First-principles data

| formula | symmetry | system | functional | remark | result | measured |
|---|---|---|---|---|---|---|
| tin silicide (SnSi2) | I-4m2 | indium substituting for tin, 1 in every 10 substituted | r2SCAN | - | a-axis lattice constant 4.098 angstrom; c lattice constant 17.58 angstrom; average of the 4 shortest interatomic distances from the doping site 2.563 angstrom; ΔV/V (per-atom volumes) -0.031 % | - |
| hafnium chromium nitride (HfCr3N4) | Pm-3m | - | PBEsol | not the ground state | a-axis lattice constant 4.251 angstrom | - |
| WMoSTe3 | P-3m1 | Sb substituting for Te (site 1 of 3), 1 in 18 | rev-vdW-DF2 | - | a-axis lattice constant 3.434 angstrom; average of the 3 shortest interatomic distances from the doping site 2.780 angstrom; ΔV/V (per-atom volumes) -0.448 % | - |
| In5AlP2As4 | Pm | - | PBE | - | a-axis lattice constant 7.397 angstrom; unit-cell edge length b 4.257 angstrom; c lattice constant 10.46 angstrom | - |
| GeC | R-3m | - | PBE | - | a-axis lattice constant 3.253 angstrom; c lattice constant 16.53 angstrom; ρ_calc 5.567 g/cm^3; ⟨dNN⟩ 1.791 angstrom; shortest interatomic distance d_min 1.567 angstrom | - |
| potassium zinc hydride (K3ZnH5) | I4/mcm | cesium substituting for potassium (10-fold site), 1 in every 12 substituted | PBEsol | - | a-axis lattice constant 7.414 angstrom; c lattice constant 11.09 angstrom; average of the 10 shortest interatomic distances from the doping site 3.072 angstrom; ΔV/V (per-atom volumes) 2.741 % | - |
| Ni3Pt5Ge2Si6 | Pm | - | PBE | - | a-axis lattice constant 8.099 angstrom; unit-cell edge length b 3.574 angstrom; c lattice constant 8.125 angstrom | - |
| LaKC2O6 | Cm | - | PBEsol | - | a-axis lattice constant 6.367 angstrom; unit-cell edge length b 5.181 angstrom; c lattice constant 8.337 angstrom; ρ_calc 3.703 g/cm^3; ⟨dNN⟩ 1.542 angstrom; ∠(a, c) of the conventional cell 103.6 deg | - |
| intermetallic Pt5Au3 | I4/mmm | silver substituting for gold (next to 4 Au and 8 Pt), 1 in every 12 substituted | PBE | - | a-axis lattice constant 5.663 angstrom; c lattice constant 8.184 angstrom; average of the 12 shortest interatomic distances from the doping site 2.847 angstrom; ΔV/V (per-atom volumes) -0.110 % | - |
| SiC | P63mc | under +4.5% of biaxial strain in the (0001) plane | PBE | - | a-axis lattice constant 3.233 angstrom; c lattice constant 10.05 angstrom | unstrained SiC (4H, P63mc): a = 3.073, c = 10.053 Å (300 K, X-ray diffraction) |
| Co3Ti3GeSi2 | P-6 | - | PBEsol | - | a-axis lattice constant 6.018 angstrom; c lattice constant 3.669 angstrom | - |
| calcium nitride (CaN2) | I4/mmm | hafnium substituting for calcium, 1 in every 8 substituted | PBEsol | - | a-axis lattice constant 3.543 angstrom; c lattice constant 5.843 angstrom; average of the 10 shortest interatomic distances from the doping site 2.396 angstrom; ΔV/V (per-atom volumes) -1.597 % | - |
| Ru2Pt | R32 | - | PBEsol | - | a-axis lattice constant 4.706 angstrom; c lattice constant 13.01 angstrom | - |
| intermetallic Fe2CoNi3 | C2 | - | PBE | - | a-axis lattice constant 4.362 angstrom; unit-cell edge length b 7.511 angstrom; c lattice constant 4.385 angstrom; ρ_calc 8.585 g/cm^3; ⟨dNN⟩ 2.478 angstrom; ∠(a, c) of the conventional cell 111.0 deg | - |
| WCu2S2Se2 | P2 | - | PBE+D3(BJ) | - | a-axis lattice constant 5.245 angstrom; unit-cell edge length b 5.445 angstrom; c lattice constant 5.451 angstrom; ρ_calc 5.686 g/cm^3; ⟨dNN⟩ 2.298 angstrom; ∠(a, c) of the conventional cell 90.79 deg | - |
| Ga4TeSe2S | P3m1 | nitrogen substituting for sulfur, 1 in every 4 substituted | PBE+D3(BJ) | - | a-axis lattice constant 3.767 angstrom; c lattice constant 15.78 angstrom; average of the 3 shortest interatomic distances from the doping site 1.964 angstrom; ΔV/V (per-atom volumes) -3.620 % | - |
| gallium aluminum antimonide (GaAl2Sb3) | Imm2 | selenium substituting for antimony (next to 2 Al and 2 Ga), 1 in every 15 substituted | PBEsol | - | a-axis lattice constant 4.353 angstrom; unit-cell edge length b 13.00 angstrom; c lattice constant 6.140 angstrom; average of the 4 shortest interatomic distances from the doping site 2.606 angstrom; ΔV/V (per-atom volumes) -0.416 % | - |
| SnSiGe2 | R3m | boron substituting for silicon (site 2 of 2), 1 in every 8 substituted | PBEsol | - | a-axis lattice constant 4.064 angstrom; c lattice constant 40.46 angstrom; average of the 4 shortest interatomic distances from the doping site 2.198 angstrom; ΔV/V (per-atom volumes) -2.740 % | - |
| Mo2SeTe3 | P3m1 | arsenic substituting for tellurium (site 6 of 6), 1 in every 18 substituted | rVV10 | - | a-axis lattice constant 3.536 angstrom; c lattice constant 27.52 angstrom; average of the 3 shortest interatomic distances from the doping site 2.560 angstrom; ΔV/V (per-atom volumes) -1.394 % | - |
| WVS3Se | P3m1 | - | PBE+D3(BJ) | - | a-axis lattice constant 3.182 angstrom; c lattice constant 11.97 angstrom | - |
| NbSeTe | P3m1 | antimony substituting for selenium (site 2 of 4), dopant: Sb, 25% | PBE+D3(BJ) | - | a-axis lattice constant 3.491 angstrom; c lattice constant 25.90 angstrom; average of the 3 shortest interatomic distances from the doping site 2.903 angstrom; ΔV/V (per-atom volumes) 0.202 % | - |
| AlGaAsSb | R3m | - | PBEsol | - | a-axis lattice constant 4.188 angstrom; c lattice constant 20.53 angstrom | - |
| GeSi4C | Cm | nitrogen substituting for carbon, 1 in every 6 substituted | PBE | - | a-axis lattice constant 12.08 angstrom; unit-cell edge length b 3.648 angstrom; c lattice constant 5.119 angstrom; average of the 4 shortest interatomic distances from the doping site 2.049 angstrom; ΔV/V (per-atom volumes) 0.176 % | - |
| potassium indium telluride (KInTe2) | I4/mcm | lead substituting for indium, 1 in every 8 substituted | PBEsol | - | a-axis lattice constant 8.565 angstrom; c lattice constant 7.300 angstrom; average of the 4 shortest interatomic distances from the doping site 3.001 angstrom; ΔV/V (per-atom volumes) 0.384 % | - |
| niobium molybdenum selenide (NbMoSe4) | P-6m2 | - | rev-vdW-DF2 | - | a-axis lattice constant 3.386 angstrom; c lattice constant 12.73 angstrom | - |
| β-GaN | - | - | PBEsol | - | a-axis lattice constant 4.498 angstrom; ρ_calc 6.111 g/cm^3; ⟨dNN⟩ 1.948 angstrom; shortest interatomic distance d_min 1.948 angstrom | a = 4.511 Å (cubic (c-GaN), 300 K), density = 6.095 g/cm³ (zincblende) |
| YH2F | P6/mmm | - | PBEsol | - | a-axis lattice constant 3.816 angstrom; c lattice constant 4.319 angstrom; ρ_calc 3.352 g/cm^3; ⟨dNN⟩ 2.181 angstrom; avg. distance from Y to its 8 NNs 2.192 angstrom | - |
| CoSbO4 | I-4m2 | - | PBE | - | a-axis lattice constant 3.919 angstrom; c lattice constant 9.340 angstrom; ρ_calc 5.663 g/cm^3; ⟨dNN⟩ 1.944 angstrom; shortest interatomic distance d_min 1.896 angstrom | - |
| cadmium zinc oxide (CdZnO2) | P3m1 | - | PBE | - | a-axis lattice constant 3.443 angstrom; c lattice constant 5.702 angstrom | - |
| strontium zinc molybdenum oxide (Sr2ZnMoO6) | I4/m | vanadium substituting for molybdenum, 1 in every 4 substituted | r2SCAN | - | a-axis lattice constant 5.544 angstrom; c lattice constant 7.950 angstrom; average of the 6 shortest interatomic distances from the doping site 1.881 angstrom; ΔV/V (per-atom volumes) -1.502 % | - |
| vanadium molybdenum nitride (VMoN2) | P-3m1 | - | PBEsol | - | a-axis lattice constant 2.782 angstrom; c lattice constant 5.443 angstrom | - |
| CaBi2Pb | P4/mmm | Ag substituting for Pb, 12.5% Ag | r2SCAN | - | a-axis lattice constant 5.106 angstrom; c lattice constant 4.641 angstrom; average of the 12 shortest interatomic distances from the doping site 3.401 angstrom; ΔV/V (per-atom volumes) -1.482 % | - |